orthorhombic ordered Hf₀.₅Zr₀.₅VO₄ (C222) by PBEsol → density 5.649 g/cm³, mean distance to the nearest neighbour 1.944 Å, lattice constant a 5.422 Å, lattice constant b 9.990 Å, lattice constant c 5.422 Å, mean distance from the V site to its 6 nearest neighbours 1.937 Å
monoclinic SnPtS₂Se₂ (P2/m) by GW (G0W0@PBE) → theoretical band gap 0.77 eV
orthorhombic Ni₂GaBi (Pmc2₁), uniaxially strained by -1.2% along [001] by PBEsol → lattice constant a 3.717 Å, lattice constant b 6.037 Å, lattice constant c 5.645 Å, density 10.38 g/cm³, mean distance to the nearest neighbour 2.447 Å, shortest distance from Bi to its first shell of neighbours 2.612 Å
monoclinic LiCoMo₂O₈ (C2/c) by PBE+U → volume 11.1 Å³ per atom
trigonal Ru₄Ir (P-3m1), -1.5% strain along the [0001] axis, no transverse cell relaxation by LDA → density of states within about 0.2 eV of the Fermi level 0.805 states/eV per atom
hexagonal NbMoN₂ (P-6m2) by MACE-MPA-0 (machine-learned potential) → elastic constant C44 141.6 GPa, Poisson's ratio (Hill average) 0.316, longitudinal speed of sound in a polycrystal 8.757 km/s, transverse speed of sound in a polycrystal 4.542 km/s, elastic Debye temperature 692.3 K
rhombohedral BaAl₂SnO₆ (R32), under 1.5 GPa pressure by PBEsol → theoretical smallest direct gap 0.301 eV
cubic TiCo₂Hg (Fm-3m) by PBE → bulk modulus 170 GPa